NiAl (space group Pm-3m), free-standing 0.43 nm thick (100) film, 3 atomic layers, both faces Al-terminated, 300 K, current along [011] / RPBE on rescaled r2SCAN geometries (remark: not checked against measurements) / ballistic conductance per unit width for a Fermi level shift of -0.2 eV 6.83 G₀/nm / ballistic conductance per unit width for a Fermi level shift of -0.1 eV 7.71 G₀/nm / ballistic conductance per unit width for a Fermi level shift of +0.1 eV 8.18 G₀/nm / ballistic conductance per unit width for a Fermi level shift of +0.2 eV 8.56 G₀/nm
Mo (space group Im-3m), free-standing 0.67 nm thick (110) film, 3 atomic layers, with 7.1 N atoms/nm² adsorbed in an ordered layer on the top face, 300 K, current along [1-1-1] / RPBE on rescaled r2SCAN geometries (remark: not checked against measurements) / G_ball/W 8.40 G₀/nm / ballistic conductance per unit cross-sectional area 0.966 ×10¹⁵ S/m² / area-normalized ballistic conductance relative to bulk 0.791 / (σ/τ)/(σ/τ)_bulk at equal constant τ 0.492 / G_bal/G_bal,clean along the same crystal direction 0.614
Os (osmium) (space group P63/mmc, No. 194), free-standing (11-20) nanofilm (thickness 0.69 nm), 5 atomic layers thick, [1-100] transport direction, T = 300 K / PBEsol + non-self-consistent spin-orbit coupling on rescaled r2SCAN geometries (remark: not checked against measurements) / G_ball/W 6.06 G₀/nm / ballistic conductance per unit cross-sectional area 0.688 ×10¹⁵ S/m² / area-normalized ballistic conductance relative to bulk 0.630 / (σ/τ)/(σ/τ)_bulk at equal constant τ 0.186
Ir (iridium) (space group Fm-3m, No. 225), free-standing (110) nanofilm (thickness 0.95 nm), 7 atomic layers thick, [001] transport direction, T = 300 K / RPBE on rescaled r2SCAN geometries (remark: not checked against measurements) / ballistic conductance per unit width for a Fermi level shift of -0.2 eV 17.9 G₀/nm / ballistic conductance per unit width for a Fermi level shift of -0.1 eV 18.3 G₀/nm / ballistic conductance per unit width for a Fermi level shift of +0.1 eV 14.6 G₀/nm / ballistic conductance per unit width for a Fermi level shift of +0.2 eV 14.5 G₀/nm
Cu (copper) (space group Fm-3m, No. 225), free-standing (111) nanofilm (thickness 1.86 nm), 9 atomic layers thick, [10-1] transport direction, T = 300 K / r²SCAN (remark: not checked against measurements) / ballistic conductance per unit width for a Fermi level shift of -0.2 eV 28.0 G₀/nm / ballistic conductance per unit width for a Fermi level shift of -0.1 eV 28.2 G₀/nm / ballistic conductance per unit width for a Fermi level shift of +0.1 eV 28.6 G₀/nm / ballistic conductance per unit width for a Fermi level shift of +0.2 eV 28.9 G₀/nm
Al3Sc (space group Pm-3m), free-standing 0.72 nm thick (110) film, 5 atomic layers, both faces Al-terminated, 300 K, current along [001] / r²SCAN (remark: not checked against measurements) / ballistic conductance per unit width for a Fermi level shift of -0.2 eV 6.49 G₀/nm / ballistic conductance per unit width for a Fermi level shift of -0.1 eV 7.35 G₀/nm / ballistic conductance per unit width for a Fermi level shift of +0.1 eV 7.69 G₀/nm / ballistic conductance per unit width for a Fermi level shift of +0.2 eV 7.70 G₀/nm
TiSi2 (titanium disilicide) (space group Fddd, No. 70), free-standing (001) nanofilm (thickness 1.49 nm), slab of 7 atomic planes at 300 K, current flow parallel to [100], indexed with a shortest and c longest / PBEsol on rescaled r2SCAN geometries (remark: not checked against measurements) / ballistic conductance per unit width for a Fermi level shift of -0.2 eV 10.2 G₀/nm / ballistic conductance per unit width for a Fermi level shift of -0.1 eV 9.35 G₀/nm / ballistic conductance per unit width for a Fermi level shift of +0.1 eV 9.22 G₀/nm / ballistic conductance per unit width for a Fermi level shift of +0.2 eV 11.5 G₀/nm
Rh (space group Fm-3m), free-standing 0.67 nm thick (110) film, 5 atomic layers, with 9.8 O atoms/nm² adsorbed in an ordered layer on the top face, 300 K, current along [001] / r²SCAN (remark: not checked against measurements; magnetic here, unlike the bulk, perhaps spuriously; functionals differ widely on its moments) / ballistic conductance per unit width for a Fermi level shift of -0.2 eV 7.52 G₀/nm / ballistic conductance per unit width for a Fermi level shift of -0.1 eV 7.49 G₀/nm / ballistic conductance per unit width for a Fermi level shift of +0.1 eV 8.45 G₀/nm / ballistic conductance per unit width for a Fermi level shift of +0.2 eV 8.90 G₀/nm
RhAl (space group Pm-3m), free-standing 0.77 nm thick (111) film, 9 atomic layers, both faces Al-terminated, 300 K, current along [1-21] / PBEsol on rescaled r2SCAN geometries (remark: not checked against measurements) / ballistic conductance per unit width for a Fermi level shift of -0.2 eV 6.17 G₀/nm / ballistic conductance per unit width for a Fermi level shift of -0.1 eV 5.78 G₀/nm / ballistic conductance per unit width for a Fermi level shift of +0.1 eV 5.84 G₀/nm / ballistic conductance per unit width for a Fermi level shift of +0.2 eV 6.28 G₀/nm
NiSi (nickel monosilicide) (space group Pnma, No. 62), free-standing (010) nanofilm (thickness 0.67 nm), 4 layers of atoms, upper face decorated with ordered oxygen adatoms (3.5 nm⁻²), J ∥ [001], T = 300 K / PBEsol on rescaled r2SCAN geometries (remark: not checked against measurements) / G_ball/W 2.76 G₀/nm / ballistic conductance per unit cross-sectional area 0.321 ×10¹⁵ S/m² / area-normalized ballistic conductance relative to bulk 0.629 / (σ/τ)/(σ/τ)_bulk at equal constant τ 0.279 / G_bal/G_bal,clean along the same crystal direction 0.661
W (wolfram) (space group Im-3m, No. 229), free-standing (111) nanofilm (thickness 0.73 nm), 8 atomic layers thick, [1-21] transport direction, T = 300 K / RPBE on rescaled r2SCAN geometries (remark: not checked against measurements; functionals differ widely on its moments) / ballistic conductance per unit width for a Fermi level shift of -0.2 eV 4.42 G₀/nm / ballistic conductance per unit width for a Fermi level shift of -0.1 eV 5.22 G₀/nm / ballistic conductance per unit width for a Fermi level shift of +0.1 eV 6.32 G₀/nm / ballistic conductance per unit width for a Fermi level shift of +0.2 eV 5.23 G₀/nm
PtAl (space group P213, No. 198), free-standing (100) nanofilm (thickness 2.93 nm), 24 atomic layers, both surfaces Al/Pt-terminated and cut 0.92 Å above the next Al/Pt plane, T = 300 K, transport along the higher-conductivity in-plane <100> direction / PBEsol on rescaled r2SCAN geometries (remark: not checked against measurements) / G_ball/W 6.88 G₀/nm / ballistic conductance per unit cross-sectional area 0.182 ×10¹⁵ S/m² / area-normalized ballistic conductance relative to bulk 0.874 / (σ/τ)/(σ/τ)_bulk at equal constant τ 0.825
Al (aluminium) (space group Fm-3m, No. 225), free-standing (110) nanofilm (thickness 1.13 nm), 8 atomic layers thick, [1-10] transport direction, T = 300 K / RPBE on rescaled r2SCAN geometries (remark: not checked against measurements) / G_ball/W 21.4 G₀/nm / ballistic conductance per unit cross-sectional area 1.44 ×10¹⁵ S/m² / area-normalized ballistic conductance relative to bulk 0.998 / (σ/τ)/(σ/τ)_bulk at equal constant τ 0.839
RuAl (ruthenium monoaluminide) (space group Pm-3m, No. 221), free-standing (100) nanofilm (thickness 0.45 nm), conduction along [010] at 300 K, 3 layers of atoms, each face ending in aluminum / PBEsol on rescaled r2SCAN geometries (remark: not checked against measurements) / G_ball/W 3.89 G₀/nm / ballistic conductance per unit cross-sectional area 0.674 ×10¹⁵ S/m² / area-normalized ballistic conductance relative to bulk 0.527 / (σ/τ)/(σ/τ)_bulk at equal constant τ 0.348 / G↑/(G↑ + G↓) in the ballistic limit (↑ = majority spin) 65 %
Ru (ruthenium metal) (space group P63/mmc, No. 194), free-standing (0001) nanofilm (thickness 2.99 nm), 14 atomic layers thick, [1-100] transport direction, T = 300 K / r²SCAN (remark: not checked against measurements) / G_ball/W 56.8 G₀/nm / ballistic conductance per unit cross-sectional area 1.47 ×10¹⁵ S/m² / area-normalized ballistic conductance relative to bulk 1.05 / (σ/τ)/(σ/τ)_bulk at equal constant τ 0.922
Nb (niobium metal) (space group Im-3m, No. 229), free-standing (110) nanofilm (thickness 0.23 nm), thickness 1 ML, temperature 300 K, current direction [1-1-1] / PBEsol on rescaled r2SCAN geometries (remark: not checked against measurements) / ballistic conductance per unit width for a Fermi level shift of -0.2 eV 6.83 G₀/nm / ballistic conductance per unit width for a Fermi level shift of -0.1 eV 7.11 G₀/nm / ballistic conductance per unit width for a Fermi level shift of +0.1 eV 7.76 G₀/nm / ballistic conductance per unit width for a Fermi level shift of +0.2 eV 7.95 G₀/nm
CoAl (cobalt monoaluminide) (space group Pm-3m, No. 221), free-standing (111) nanofilm (thickness 1.22 nm), conduction along [1-21] at 300 K, 15 layers of atoms, each face ending in aluminum / PBEsol (remark: not checked against measurements) / ballistic conductance per unit width for a Fermi level shift of -0.2 eV 9.89 G₀/nm / ballistic conductance per unit width for a Fermi level shift of -0.1 eV 9.87 G₀/nm / ballistic conductance per unit width for a Fermi level shift of +0.1 eV 7.70 G₀/nm / ballistic conductance per unit width for a Fermi level shift of +0.2 eV 7.28 G₀/nm
MoP (space group P-6m2), free-standing 0.65 nm thick (11-20) film, 4 atomic layers, 300 K, current along [0001] / RPBE on rescaled r2SCAN geometries (remark: not checked against measurements) / ballistic conductance per unit width for a Fermi level shift of -0.2 eV 6.89 G₀/nm / ballistic conductance per unit width for a Fermi level shift of -0.1 eV 5.74 G₀/nm / ballistic conductance per unit width for a Fermi level shift of +0.1 eV 5.42 G₀/nm / ballistic conductance per unit width for a Fermi level shift of +0.2 eV 5.83 G₀/nm
Ta (tantalum metal) (space group Im-3m, No. 229), free-standing (111) nanofilm (thickness 1.81 nm), 19 atomic layers thick, [1-21] transport direction, T = 300 K / PBEsol on rescaled r2SCAN geometries (remark: not checked against measurements; functionals differ widely on its moments) / ballistic conductance per unit width for a Fermi level shift of -0.2 eV 17.3 G₀/nm / ballistic conductance per unit width for a Fermi level shift of -0.1 eV 16.7 G₀/nm / ballistic conductance per unit width for a Fermi level shift of +0.1 eV 15.4 G₀/nm / ballistic conductance per unit width for a Fermi level shift of +0.2 eV 14.5 G₀/nm
WSi2 (tungsten silicide) (space group I4/mmm, No. 139), free-standing (101) nanofilm (thickness 1.78 nm), atomic layers: 18, termination: Si on W (both faces), unrelaxed first interlayer spacing: 0.99 Å, temperature: 300 K, current direction: [1-1-1] / PBEsol on rescaled r2SCAN geometries (remark: not checked against measurements) / G_ball/W 7.93 G₀/nm / ballistic conductance per unit cross-sectional area 0.345 ×10¹⁵ S/m² / area-normalized ballistic conductance relative to bulk 2.06 / (σ/τ)/(σ/τ)_bulk at equal constant τ 0.874
ZrN (zirconium mononitride) (space group Fm-3m, No. 225), free-standing (100) nanofilm (thickness 0.69 nm), 3 atomic layers thick, [001] transport direction, T = 300 K / PBEsol on rescaled r2SCAN geometries (remark: not checked against measurements) / G_ball/W 8.33 G₀/nm / ballistic conductance per unit cross-sectional area 0.945 ×10¹⁵ S/m² / area-normalized ballistic conductance relative to bulk 0.893 / (σ/τ)/(σ/τ)_bulk at equal constant τ 0.784
CoSi2 (space group Fm-3m), free-standing 0.71 nm thick (100) film, 5 atomic layers, both faces Si-terminated, with 7.1 F atoms/nm² adsorbed in an ordered layer on the top face, 300 K, current along [011] / r²SCAN (remark: not checked against measurements) / ballistic conductance per unit width for a Fermi level shift of -0.2 eV 7.55 G₀/nm / ballistic conductance per unit width for a Fermi level shift of -0.1 eV 6.82 G₀/nm / ballistic conductance per unit width for a Fermi level shift of +0.1 eV 6.91 G₀/nm / ballistic conductance per unit width for a Fermi level shift of +0.2 eV 6.71 G₀/nm
TaN (tantalum mononitride) (space group P-6m2, No. 187), free-standing (0001) nanofilm (thickness 1.01 nm), conduction along [11-20] at 300 K, 7 layers of atoms, each face ending in tantalum / PBEsol on rescaled r2SCAN geometries (remark: not checked against measurements; functionals differ widely on its moments) / G_ball/W 8.63 G₀/nm / ballistic conductance per unit cross-sectional area 0.665 ×10¹⁵ S/m² / area-normalized ballistic conductance relative to bulk 14.3 / (σ/τ)/(σ/τ)_bulk at equal constant τ 13.3
IrAl (space group Pm-3m), free-standing 1.12 nm thick (111) film, 13 atomic layers, both faces Al-terminated, 300 K, current along [10-1] / RPBE on rescaled r2SCAN geometries (remark: not checked against measurements) / ballistic conductance per unit width for a Fermi level shift of -0.2 eV 9.52 G₀/nm / ballistic conductance per unit width for a Fermi level shift of -0.1 eV 8.89 G₀/nm / ballistic conductance per unit width for a Fermi level shift of +0.1 eV 7.20 G₀/nm / ballistic conductance per unit width for a Fermi level shift of +0.2 eV 6.67 G₀/nm